Calculated properties

When a Mg_Ge center in alpha-quartz GeO2 (total spin moment of 0 μB in the 0 charge state and 1 μB in the -1 charge state, with a metastable structure in the -1 charge state) is calculated with HSE06 + one-dimensional multiphonon theory (remark: it has rearranged away from the named sites; one vibration describes it poorly; such values missed their lab check badly, and real capture can be far faster), the direct nonradiative multiphonon electron capture cross section at T = 300 K, initial charge state 0 is 5.5e-22 cm², the direct nonradiative multiphonon electron capture cross section at T = 450 K, initial charge state 0 is 2.1e-19 cm², the electron trapping coefficient at 300 K via direct multiphonon emission, trap charge state 0 prior to capture is 9.9e-15 cm³/s and the Ea of the electron capture cross section around 300 K, defect initially in charge state 0 is 0.46 eV.
We ran DD-r2SCAN + one-dimensional multiphonon theory with HSE06 coupling on an Ir_Ti center in tetragonal SrTiO3 (I4/mcm, tetragonal) (total spin moment of 1 μB in the 0 charge state and 0 μB in the -1 charge state) (remark: the carrier changes its orbital on the way; depends on the cell's size; may include a distortion of the host itself; such values missed their lab check badly, and real capture can be far faster) and found that its direct nonradiative multiphonon electron capture cross section at T = 300 K, initial charge state 0 is 2.1e-17 cm².
We ran r2SCAN + one-dimensional multiphonon theory with HSE06 coupling on a Ti_B center in cubic BAs (F-43m, cubic) (total spin moment of 1 μB in the 0 charge state and 2 μB in the -1 charge state) (remark: other routes probably dominate; such values missed their lab check badly, and real capture can be far faster) and found that its direct nonradiative multiphonon electron capture cross section at T = 300 K, initial charge state 0 is 1.3e-21 cm².
When a vacancy of O next to interstitial H in monoclinic HfO2 (P21/c) (on the O site with 4 Hf neighbours at a mean 2.20 Å, net spin 0 μB at charge -1 and 1 μB at charge -2) is calculated with r2SCAN + one-dimensional multiphonon theory with HSE06 coupling (remark: from an extrapolated curve; such values missed their lab check badly, and real capture can be far faster), the direct nonradiative multiphonon electron capture cross section at T = 300 K, initial charge state -1 is 9.2e-19 cm².
We ran HSE06 + one-dimensional multiphonon theory on the Ge_Si–F_i complex in Si (total spin moment of 1 μB in the 0 charge state and 0 μB in the -1 charge state, with a metastable structure in the -1 charge state) (remark: one charge is never the lowest (negative U); it has rearranged away from the named sites; the pair isn't bound at some charges; one charge would lose its carrier to a band; such values missed their lab check badly, and real capture can be far faster) and found that its direct nonradiative multiphonon electron capture cross section at T = 300 K, initial charge state 0 is 1e-15 cm², its direct nonradiative multiphonon electron capture cross section at T = 150 K, initial charge state 0 is 1.9e-16 cm², its direct nonradiative multiphonon electron capture cross section at T = 450 K, initial charge state 0 is 1.5e-15 cm², its electron trapping coefficient at 300 K via direct multiphonon emission, trap charge state 0 prior to capture is 2.1e-08 cm³/s and its Ea of the electron capture cross section around 300 K, defect initially in charge state 0 is 0.04 eV.
We ran HISS + one-dimensional multiphonon theory with HSE06 coupling on a Vac_As center in AlAs (total spin moment of 1 μB in the +2 charge state and 0 μB in the +1 charge state) (remark: one charge is never the lowest (negative U); other routes probably dominate; such values missed their lab check badly, and real capture can be far faster) and found that its σp(T = 300 K) for direct multiphonon capture of a hole at a defect of charge +1 is 1e-20 cm².
We ran HISS + one-dimensional multiphonon theory with HSE06 coupling on the Vac_O–H_i complex in low quartz (SiO2) (total spin moment of 1 μB in the 0 charge state and 0 μB in the -1 charge state, with a metastable structure in the 0 charge state) (remark: one charge is never the lowest (negative U); one vibration describes it poorly; near or past the s-wave limit, so it only shows fast capture; such values missed their lab check badly, and real capture can be far faster) and found that its direct nonradiative multiphonon electron capture cross section at T = 300 K, initial charge state 0 is 4.2e-13 cm².
We ran r2SCAN + one-dimensional multiphonon theory with HSE06 coupling on the Sc_Si–Vac_C complex in 4H-SiC (P6_3mc, hexagonal) (C_h–Si_k site pair, total magnetization 0 μ_B (q = +1) and 1 μ_B (q = 0)) (remark: other routes probably dominate; such values missed their lab check badly, and real capture can be far faster) and found that its σp(T = 300 K) for direct multiphonon capture of a hole at a defect of charge 0 is 2.9e-18 cm².
When a P_O center in ZnO (total spin moment of 1 μB in the 0 charge state and 0 μB in the -1 charge state) is calculated with HISS + one-dimensional multiphonon theory with HSE06 coupling (remark: the carrier changes its orbital on the way; other routes probably dominate; such values missed their lab check badly, and real capture can be far faster), the direct nonradiative multiphonon electron capture cross section at T = 300 K, initial charge state 0 is 1.4e-18 cm².
When an Y_Zr center in baddeleyite (ZrO2) (total spin moment of 2 μB in the +1 charge state and 1 μB in the 0 charge state, with a metastable structure in the +1 charge state) is calculated with DD-r2SCAN + one-dimensional multiphonon theory with HSE06 coupling (remark: the same atoms are lower as another defect; the host also self-traps holes; from an extrapolated curve; near or past the s-wave limit, so it only shows fast capture; such values missed their lab check badly, and real capture can be far faster), the σp(T = 300 K) for direct multiphonon capture of a hole at a defect of charge 0 is 3.7e-14 cm².
When a C_O center in A-type La2O3 (total spin moment of 0 μB in the +4 charge state and 1 μB in the +3 charge state, with a metastable structure in the +3 charge state) is calculated with HSE06 + one-dimensional multiphonon theory (remark: it has rearranged away from the named sites; one charge is never the lowest (negative U); an unsure charge correction; from an extrapolated curve; near or past the s-wave limit, so it only shows fast capture; depends on where the coupling is taken; such values missed their lab check badly, and real capture can be far faster), the direct nonradiative multiphonon electron capture cross section at T = 300 K, initial charge state +4 is 3.1e-14 cm², the direct nonradiative multiphonon electron capture cross section at T = 150 K, initial charge state +4 is 2.8e-14 cm², the direct nonradiative multiphonon electron capture cross section at T = 450 K, initial charge state +4 is 3.8e-14 cm², the electron trapping coefficient at 300 K via direct multiphonon emission, trap charge state +4 prior to capture is 3.6e-07 cm³/s and the Ea of the electron capture cross section around 300 K, defect initially in charge state +4 is 0.01 eV.
We ran HSE06 + one-dimensional multiphonon theory on the Li_Ga–Vac_O complex in β-Ga2O3 (4 O around the Ga site (mean 1.84 Å) and 3 Ga around the O site (mean 1.91 Å), M = 2 μ_B for charge +2, 1 μ_B for charge +1) (remark: the carrier changes its orbital on the way; the host also self-traps holes; from an extrapolated curve; the repulsion is overstated; such values missed their lab check badly, and real capture can be far faster) and found that its σp(T = 300 K) for direct multiphonon capture of a hole at a defect of charge +1 is 7.4e-21 cm², its σp(T = 150 K) for direct multiphonon capture of a hole at a defect of charge +1 is 1.4e-22 cm², its σp(T = 450 K) for direct multiphonon capture of a hole at a defect of charge +1 is 5e-20 cm², its hole capture coefficient Cp at 300 K by direct multiphonon capture, initial charge state +1 is 4.5e-14 cm³/s and its activation energy of the hole capture cross section near 300 K for charge state +1 is 0.13 eV.
We ran DD-r2SCAN + one-dimensional multiphonon theory with HSE06 coupling on B on N's site in BN (F-43m) (net spin 0 μB at charge +4 and 1 μB at charge +3) (remark: one charge is never the lowest (negative U); an unsure charge correction; the repulsion is overstated; such values missed their lab check badly, and real capture can be far faster) and found that its σp(T = 300 K) for direct multiphonon capture of a hole at a defect of charge +3 is 1.1e-23 cm².
We ran HISS + one-dimensional multiphonon theory with HSE06 coupling on the Li_Zn–N_O complex in InGaZnO4 (P2/m, monoclinic) (cation-ordered structure, O site coordinated by 2 Ga + 2 Zn (mean distance 2.03 Å), total magnetic moment 1 μB for q = +1 and 0 μB for q = 0) (remark: one charge is never the lowest (negative U); other routes probably dominate; such values missed their lab check badly, and real capture can be far faster) and found that its direct nonradiative multiphonon electron capture cross section at T = 300 K, initial charge state +1 is 1.7e-15 cm².
When B on Si's site next to Si on N's site in β-Si3N4 (P63/m) (on the N site with 3 Si neighbours at a mean 1.73 Å, net spin 0 μB at charge +2 and 1 μB at charge +1) is calculated with r2SCAN + one-dimensional multiphonon theory with HSE06 coupling (remark: from an extrapolated curve; other routes probably dominate; such values missed their lab check badly, and real capture can be far faster), the direct nonradiative multiphonon electron capture cross section at T = 300 K, initial charge state +2 is 3.7e-24 cm².
We ran DD-r2SCAN + one-dimensional multiphonon theory with HSE06 coupling on Si on Al's site in alpha-Al2O3 (R-3c) (net spin 1 μB at charge 0 and 0 μB at charge -1, in a metastable form at charge 0) (remark: it has rearranged away from the named sites; one charge is never the lowest (negative U); such values missed their lab check badly, and real capture can be far faster) and found that its direct nonradiative multiphonon electron capture cross section at T = 300 K, initial charge state 0 is 1e-14 cm².
When a Bi_Sn center in rutile SnO2 (P4_2/mnm, tetragonal) (total spin moment of 0 μB in the +1 charge state and 1 μB in the 0 charge state) is calculated with HISS + one-dimensional multiphonon theory with HSE06 coupling (remark: other routes probably dominate; such values missed their lab check badly, and real capture can be far faster), the σp(T = 300 K) for direct multiphonon capture of a hole at a defect of charge 0 is 1e-24 cm².
When a S_N center in AlN (total spin moment of 0 μB in the +1 charge state and 1 μB in the 0 charge state) is calculated with HISS + one-dimensional multiphonon theory with HSE06 coupling (remark: from an extrapolated curve; other routes probably dominate; near or past the s-wave limit, so it only shows fast capture; such values missed their lab check badly, and real capture can be far faster), the direct nonradiative multiphonon electron capture cross section at T = 300 K, initial charge state +1 is 2e-13 cm².
We ran r2SCAN + one-dimensional multiphonon theory with HSE06 coupling on the Be_Ga–Zn_Ga complex in GaN (total spin moment of 1 μB in the -1 charge state and 0 μB in the -2 charge state) (remark: the pair isn't bound at some charges; from an extrapolated curve; other routes probably dominate; near or past the s-wave limit, so it only shows fast capture; such values missed their lab check badly, and real capture can be far faster) and found that its σp(T = 300 K) for direct multiphonon capture of a hole at a defect of charge -2 is 3.5e-14 cm².
We ran HSE06 + one-dimensional multiphonon theory on a Vac_Se center in ZnSe (total spin moment of 0 μB in the +2 charge state and 1 μB in the +1 charge state) (remark: one charge is never the lowest (negative U); one vibration describes it poorly; such values missed their lab check badly, and real capture can be far faster) and found that its σp(T = 300 K) for direct multiphonon capture of a hole at a defect of charge +1 is 5e-20 cm², its σp(T = 150 K) for direct multiphonon capture of a hole at a defect of charge +1 is 1.3e-22 cm², its σp(T = 450 K) for direct multiphonon capture of a hole at a defect of charge +1 is 5e-19 cm², its hole capture coefficient Cp at 300 K by direct multiphonon capture, initial charge state +1 is 6e-13 cm³/s and its activation energy of the hole capture cross section near 300 K for charge state +1 is 0.17 eV.
We ran DD-r2SCAN + one-dimensional multiphonon theory with HSE06 coupling on a vacancy of S in zinc-blende ZnS (F-43m) (net spin 0 μB at charge 0 and 1 μB at charge -1) (remark: from an extrapolated curve; other routes probably dominate; such values missed their lab check badly, and real capture can be far faster) and found that its direct nonradiative multiphonon electron capture cross section at T = 300 K, initial charge state 0 is 1.3e-17 cm².
We ran HISS + one-dimensional multiphonon theory with HSE06 coupling on a Cu_In center in InP (total spin moment of 1 μB in the -1 charge state and 0 μB in the -2 charge state) (remark: from an extrapolated curve; other routes probably dominate; such values missed their lab check badly, and real capture can be far faster) and found that its σp(T = 300 K) for direct multiphonon capture of a hole at a defect of charge -2 is 2e-21 cm².
We ran HISS + one-dimensional multiphonon theory with HSE06 coupling on a Vac_Si center in zircon (ZrSiO4) (total spin moment of 0 μB in the -2 charge state and 1 μB in the -3 charge state, with a metastable structure in the -2 charge state) (remark: one charge is never the lowest (negative U); a lower electronic state was found; one vibration describes it poorly; near or past the s-wave limit, so it only shows fast capture; such values missed their lab check badly, and real capture can be far faster) and found that its σp(T = 300 K) for direct multiphonon capture of a hole at a defect of charge -3 is 2.3e-13 cm².
When the W_Hf–H_i complex in HfZrO4 (Pc, monoclinic) (total spin moment of 0 μB in the +3 charge state and 1 μB in the +2 charge state) is calculated with HISS + one-dimensional multiphonon theory with HSE06 coupling (remark: the pair isn't bound at some charges; from an extrapolated curve; other routes probably dominate; such values missed their lab check badly, and real capture can be far faster), the direct nonradiative multiphonon electron capture cross section at T = 300 K, initial charge state +3 is 1.4e-24 cm².
We ran r2SCAN + one-dimensional multiphonon theory with HSE06 coupling on the Ga_In–Vac_In complex in bixbyite In2O3 (Ia-3, cubic) (In sites with 6 O ligands, mean bond length 2.19 Å, and 6 O ligands, mean bond length 2.19 Å, net spin moment 1 μB when the charge is 0 and 0 μB when it is -1) (remark: a lower electronic state was found; such values missed their lab check badly, and real capture can be far faster) and found that its direct nonradiative multiphonon electron capture cross section at T = 300 K, initial charge state 0 is 2.8e-19 cm².
When Si on Ge's site next to a vacancy of Ge in diamond-cubic Ge (Fd-3m) (net spin 1 μB at charge -1 and 2 μB at charge -2) is calculated with HSE06 + one-dimensional multiphonon theory (remark: the spin is unsure; the pair isn't bound at some charges; the carrier changes its orbital on the way; other routes probably dominate; such values missed their lab check badly, and real capture can be far faster), the direct nonradiative multiphonon electron capture cross section at T = 300 K, initial charge state -1 is 9.8e-19 cm², the direct nonradiative multiphonon electron capture cross section at T = 150 K, initial charge state -1 is 4.6e-21 cm², the direct nonradiative multiphonon electron capture cross section at T = 450 K, initial charge state -1 is 8.4e-18 cm², the electron trapping coefficient at 300 K via direct multiphonon emission, trap charge state -1 prior to capture is 2.5e-11 cm³/s and the Ea of the electron capture cross section around 300 K, defect initially in charge state -1 is 0.16 eV.
When Fe on Al's site in rhombohedral LaAlO3 (R-3c) (net spin 5 μB at charge 0 and 4 μB at charge -1) is calculated with HSE06 + one-dimensional multiphonon theory (remark: from an extrapolated curve; other routes probably dominate; depends on where the coupling is taken; such values missed their lab check badly, and real capture can be far faster), the direct nonradiative multiphonon electron capture cross section at T = 300 K, initial charge state 0 is 6.3e-19 cm², the direct nonradiative multiphonon electron capture cross section at T = 150 K, initial charge state 0 is 4.1e-19 cm², the direct nonradiative multiphonon electron capture cross section at T = 450 K, initial charge state 0 is 1.1e-18 cm², the electron trapping coefficient at 300 K via direct multiphonon emission, trap charge state 0 prior to capture is 9.7e-12 cm³/s and the Ea of the electron capture cross section around 300 K, defect initially in charge state 0 is 0.03 eV.
When a Sc_Ce center in cubic CeO2 (total spin moment of 2 μB in the +1 charge state and 1 μB in the 0 charge state) is calculated with r2SCAN + one-dimensional multiphonon theory with HSE06 coupling (remark: the same atoms are lower as another defect; the carrier changes its orbital on the way; from an extrapolated curve; such values missed their lab check badly, and real capture can be far faster), the σp(T = 300 K) for direct multiphonon capture of a hole at a defect of charge 0 is 2e-16 cm².
When Ge on Cd's site in zinc-blende CdTe (F-43m) (net spin 1 μB at charge +1 and 0 μB at charge 0) is calculated with HISS + one-dimensional multiphonon theory with HSE06 coupling (remark: from an extrapolated curve; other routes probably dominate; such values missed their lab check badly, and real capture can be far faster), the direct nonradiative multiphonon electron capture cross section at T = 300 K, initial charge state +1 is 2e-17 cm².